OH-terminated amorphous Al₂O₃ (7.2 OH nm⁻²), reaction [C2H3O2]* + Ru(tmm)(CO)3 → [C2H3O2]Ru(tmm)(CO)2* + CO (Ru(tmm)(CO)3 = tricarbonyl(trimethylenemethane)ruthenium) at a full inhibitor layer of acetic acid (bound by AcOH + OH* → C2H3O2* + H2O; 5.4 per nm²), 1.11 nm² cell, gas at 10 Pa / transition-state theory on ωB97M-V//r2SCAN+rVV10 (remark: not checked against measurements; an unconfirmed saddle; one patch of a glass that a learned potential made; the reference layer relaxed to a lower form; the slab has a lower form; with estimated vibrations) / log10 of the net rate per site in s⁻¹ at 150 °C, for this reaction in the absence of competing ones: -13.7 / log10 of the net rate per site in s⁻¹ at 250 °C, for this reaction in the absence of competing ones: -11.4 / log10 of the net rate per site in s⁻¹ at 350 °C, for this reaction in the absence of competing ones: -9.8
α-cristobalite SiO₂(101) surface with a single-silanol density of 4.9 nm⁻², reaction O-H* + MoCl5 → O-MoCl4* + HCl, 1.63 nm² cell, gas at 10 Pa / transition-state theory on rev-vdW-DF2//r2SCAN+rVV10 (remark: this method missed its lab check on sticking probabilities; a higher saddle may lie on the way; includes a surface proton's move) / log10 of the net rate per site in s⁻¹ at 150 °C, for this reaction in the absence of competing ones: 4.2 / log10 of the net rate per site in s⁻¹ at 250 °C, for this reaction in the absence of competing ones: 4.1 / log10 of the net rate per site in s⁻¹ at 350 °C, for this reaction in the absence of competing ones: 4.0 / log10 of the net rate per site in s⁻¹ at 450 °C, for this reaction in the absence of competing ones: 3.7
bare tungsten(110), reaction Hf(NEtMe)4 → Hf(NEtMe)3* + NEtMe* (Hf(NEtMe)4 = tetrakis(ethylmethylamido)hafnium) at a full inhibitor layer of ethanol (bound by EtOH → C2H5O* + ½ H2; 6.7 per nm²), 1.48 nm² cell, gas at 10 Pa / transition-state theory on r2SCAN+rVV10 (remark: not checked against measurements; from a constrained structure, not a true saddle; the final products' energy is unknown; the inhibitors move aside, over an unknown barrier; with estimated vibrations) / log10 of the net rate per site in s⁻¹ at 150 °C, for this reaction in the absence of competing ones: -65.4 / log10 of the net rate per site in s⁻¹ at 250 °C, for this reaction in the absence of competing ones: -54.3 / log10 of the net rate per site in s⁻¹ at 350 °C, for this reaction in the absence of competing ones: -46.7
bare ruthenium(0001), reaction RuCpEt(CO)2 → C9H9O2Ru* + H* (by C-H scission; RuCpEt(CO)2 = dicarbonyl(cyclopentadienyl)(ethyl)ruthenium) at a full inhibitor layer of acetylacetone (enol) (bound by Hacac → C5H7O2* + ½ H2; 2.5 per nm²), 1.57 nm² cell, gas at 10 Pa / transition-state theory on r2SCAN+rVV10 (remark: not checked against measurements; assumes that the H is carried off; the inhibitors move aside, over an unknown barrier; with estimated vibrations) / log10 of the net rate per site in s⁻¹ at 150 °C, for this reaction in the absence of competing ones: -9.1 / log10 of the net rate per site in s⁻¹ at 250 °C, for this reaction in the absence of competing ones: -7.9 / log10 of the net rate per site in s⁻¹ at 350 °C, for this reaction in the absence of competing ones: -7.1
bare copper(111), reaction RuCp2 → C10H9Ru* + H* (by C-H scission; RuCp2 = bis(cyclopentadienyl)ruthenium) at a full inhibitor layer of butanethiol (bound by BuSH → C4H9S* + ½ H2; 6.1 per nm²), 1.48 nm² cell, gas at 10 Pa / transition-state theory on rev-vdW-DF2//r2SCAN+rVV10 (remark: not checked against measurements; a surface atom is drawn up, over an unknown barrier; from a constrained structure, not a true saddle; the final products' energy is unknown; with estimated vibrations) / log10 of the net rate per site in s⁻¹ at 150 °C, for this reaction in the absence of competing ones: -48.5 / log10 of the net rate per site in s⁻¹ at 250 °C, for this reaction in the absence of competing ones: -39.2 / log10 of the net rate per site in s⁻¹ at 350 °C, for this reaction in the absence of competing ones: -32.8
OH-terminated amorphous HfO₂ (6.7 OH nm⁻²), reaction [C2F3O2]* + Hf(NMe2)4 → NMe2* + [C2F3O2]Hf(NMe2)3* (Hf(NMe2)4 = tetrakis(dimethylamido)hafnium) at a full inhibitor layer of CF3COOH (bound by CF3COOH + OH* → C2O2F3* + H2O; 4.2 per nm²), less one molecule per cell,, 1.19 nm² cell, gas at 10 Pa / transition-state theory on ωB97M-V//r2SCAN+rVV10 (remark: not checked against measurements; from a constrained structure, not a true saddle; in the adsorbed product the ligand only bridges to the surface; one patch of a glass that a learned potential made; the constraint may raise the top; the product can fall back, so it assumes a further step that takes 1 s; with estimated vibrations) / log10 of the net rate per site in s⁻¹ at 150 °C, for this reaction in the absence of competing ones: -12.9 / log10 of the net rate per site in s⁻¹ at 250 °C, for this reaction in the absence of competing ones: -14.4 / log10 of the net rate per site in s⁻¹ at 350 °C, for this reaction in the absence of competing ones: -15.4
amorphous Si₃N₄ film surface with NH₂ and NH site densities of 4.3 and 4.3 nm⁻², respectively, reaction CoCp(CO)2 → Co(C5H5)(CO)* + CO (CoCp(CO)2 = dicarbonyl(cyclopentadienyl)cobalt), 1.16 nm² cell, gas at 10 Pa / transition-state theory on optB88-vdW//r2SCAN+rVV10 (remark: r2SCAN+rVV10 missed its lab check on sticking probabilities; a spin crossing wasn't calculated; its edge-sharing tetrahedra may be unusually reactive; its electronic state is in doubt; one patch of a glass that a learned potential made; the slab has a lower form; with estimated vibrations) / log10 of the net rate per site in s⁻¹ at 150 °C, for this reaction in the absence of competing ones: -10.5 / log10 of the net rate per site in s⁻¹ at 250 °C, for this reaction in the absence of competing ones: -8.8 / log10 of the net rate per site in s⁻¹ at 350 °C, for this reaction in the absence of competing ones: -7.7 / log10 of the net rate per site in s⁻¹ at 450 °C, for this reaction in the absence of competing ones: -6.9